Computed values

| Crystal | Space group | System | Functional | Remark | Result | measured |
|---|---|---|---|---|---|---|
| YTe | P63/mmc | - | r2SCAN+rVV10 | - | E_form -1.6 eV atom⁻¹ | - |
| Er4AlS2 | Cmcm | - | r²SCAN | - | elastic shear modulus 43 GPa; elastic modulus 109 GPa | - |
| orthorhombic Ca₂ScGaO₅ | Ima2 | - | HSE | - | theoretical electronic band gap 4.5 eV | - |
| antiperovskite Ca₃SbN | - | - | r²SCAN | - | E_form -1.3 eV atom⁻¹ | - |
| triclinic Mn₃CoRu₉ | P1 | - | r²SCAN | - | theoretical electronic band gap 0.0 eV | - |
| niobium germanium carbide MAX phase | - | - | GGA-PBEsol | - | V/N 14 Å^3/atom | - |
| tetragonal AgInSiS₄ | I4̄ | - | r²SCAN | - | E_form -0.7 eV atom⁻¹ | - |
| CaLaAuSi3 | Fmmm | - | r²SCAN | - | E_form -0.8 eV atom⁻¹ | - |
| alpha-Ga2O3 | R-3c | - | G₀W₀@r2SCAN (with r2SCAN's spin-orbit coupling added) | - | theoretical spin-orbit-corrected G0W0 minimum direct gap 5.49 eV; theoretical minimum direct gap minus fundamental gap from G0W0 with spin-orbit coupling 0.26 eV | - |
| NiSb2O4 | P42/mbc | - | a search for hops corrected in HSE06 (with a learned potential, which alone relaxed some or all structures) | here with no correction for the supercell's size | HSE06-calculated migration energy E_m of Cu_i along the easiest route 0.343 eV | - |
| monoclinic Ag₂CdGeTe₂S₂ | C2 | - | r2SCAN+rVV10 | - | V/N 27 Å^3/atom | - |
| monoclinic In₈GeSi₇O₂₈ | Cm | - | B3LYP | - | E_form -2.3 eV atom⁻¹ | - |
| hexagonal ScMnSi | P6̄2m | - | r²SCAN | - | bulk elastic modulus 97 GPa | - |
| AgZnGaSe3 | C2221 | (110) surface | r2SCAN+rVV10 | - | surface energy σ 0.5 J/m² | - |
| AcMnO3 | Pm-3m | - | r²SCAN | - | mass density 8.81 g cm⁻³; E_hull (compound itself excluded from the hull) -67 meV/atom; energy of cohesion 6.07 eV atom⁻¹; DOS at the Fermi level 0.10 per eV per atom | - |
| Sc2Se2S | Fddd | no spin | r2SCAN+rVV10 | - | E_form -2.1 eV atom⁻¹ | - |
| orthorhombic Zr₃SiN | Cmcm | - | r2SCAN+rVV10 | - | bulk elastic modulus 173 GPa | - |
| monoclinic Mg₇Al₂₂O₄₀ | Cm | - | r²SCAN | - | E_form -3.2 eV atom⁻¹ | - |
| monoclinic Ni₅Pt₂ | C2/m | - | r²SCAN | - | elastic shear modulus 91 GPa; elastic modulus 240 GPa | - |
| orthorhombic Gd₃GaO | Pnma | - | HSE | - | theoretical electronic band gap 0.0 eV | - |
| Ag2CdGeS4 | Pmn21 | - | r2SCAN+rVV10 | - | E_form -0.4 eV atom⁻¹ | - |
| cubic ZnSe (zinc monoselenide) | Fm3̄m | - | r²SCAN | - | mass density 6.38 g cm⁻³; E_hull (compound itself excluded from the hull) 319 meV/atom; energy of cohesion 2.53 eV atom⁻¹; DOS at the Fermi level 0.23 per eV per atom | ZnSe (F-43m): density 5.26 g/cm³ (300 K), cohesive energy 125 kcal/mol |
| monoclinic Zn₁₆Ta₇SbN₂₄ | Pm | - | r2SCANh | - | E_form -0.6 eV atom⁻¹ | - |
| tetragonal TlCl₂ | I4₁/a | - | HSE | - | theoretical electronic band gap 3.0 eV | - |
| cubic La₄Ir₆O₁₉ | I23 | - | r²SCAN | - | mass density 8.98 g cm⁻³; energy of cohesion 5.78 eV atom⁻¹; DOS at the Fermi level 0.185 per eV per atom | - |
| tetragonal CaCdBi₂ | I4/mmm | - | r²SCAN | - | V/N 29 Å^3/atom | - |
| rhombohedral RbErTe₂ | R3̄m | - | r2SCAN+rVV10 | - | V/N 36 Å^3/atom | - |
| orthorhombic PbTiO₃ (lead(II) titanate) | Amm2 | (102) surface | r²SCAN | - | surface energy σ 0.9 J/m² | - |
| Ba4Ga3Si | Pmm2 | - | r²SCAN | - | magnetic moment per atom 0.0 μ_B/atom | - |
| cubic Cs₃BiSe₃ | P2₁3 | point defect V_Se⁰ | r²SCAN | - | change in net magnetic moment per vacancy 0.00 Bohr magnetons | - |
| orthorhombic BaAu₂P₄ | Fddd | (001) surface | r²SCAN | - | surface energy σ 0.5 J/m² | - |
| orthorhombic Ti₃CuS | Cmcm | - | r²SCAN | the magnetic order is undecided | magnetic moment per atom 0.0 μ_B/atom | - |